First-principles data

compound; space group; case; theory; remark; result
aluminum and silicon co-doped monoclinic HfO2 (P21/c) on 6.25% and 3.12% of cation sites respectively, with 1.56% of O sites vacant for charge compensation; -; fully relaxed, single Hf29Al2SiO63 SQS; r2SCAN+rVV10; -; "density 9.566 g/cm³; effective polar phonon frequency 345 cm-1"
RhAl; Pm-3m; randomly placed interstitial H atoms, 11.8 per 100 lattice sites; DFT (PBEsol); -; "density 7.91 g/cm³; volume change from the perfect crystal with as many sites (uncertain by 0.5 points or more) 4.2 %"
cubic Ir; Fm-3m; randomly distributed P_Ir substitutional defects, c = 2.9/100 per lattice site; DFT (PBEsol); -; "density 22.1 g/cm³; volume change from the perfect crystal with as many sites (uncertain by 0.5 points or more) -0.1 %"
cubic IrAl; Pm-3m; randomly distributed Ir_Al substitutional defects, Al-site fraction 12%, overall site fraction 6.1/100; DFT (PBEsol); a cell changed shape, which a film might not allow; "density 14.6 g/cm³; volume change from the perfect crystal with as many sites (uncertain by 0.5 points or more) 1.7 %"
tetragonal (P42/nmc) HfO2 with Mg on 6.25% of the cation sites and compensating vacancies on 3.12% of the O sites; -; clamped to the polar phase's (111) plane at +2% biaxial strain, in its own lowest orientation, one quasi-random Hf30Mg2O62 cell; r2SCAN+rVV10; the tetragonal cell is distorted, and is tetragonal only on average; "density 9.976 g/cm³; effective polar phonon frequency 255 cm-1"
solid Ga(iPr-amd)2Cl; -; molecular crystal, SG C2/c, 2 f.u./primitive cell; rev-vdW-DF2; -; "density 1.338 g/cm³; lattice constant along the unique axis 12.719 Å"
Si-doped wurtzite Al0.67Sc0.33N with Si on 6.25% of cation sites and charge-compensating vacancies on 2.08% of cation sites; -; fully relaxed, single Al28Sc16Si3N48 SQS; r2SCAN+rVV10; -; "density 3.372 g/cm³; effective polar phonon frequency (perpendicular to c) 601 cm-1; effective polar phonon frequency (along c) 488 cm-1"
Gd-doped wurtzite AlN with Gd on 33.3% of cation sites; -; (0001) epitaxial film, 0% biaxial strain, alloy modeled by one Al32Gd16N48 SQS; r2SCAN+rVV10; -; "density 5.510 g/cm³; effective polar phonon frequency (perpendicular to c) 525 cm-1; effective polar phonon frequency (along c) 442 cm-1"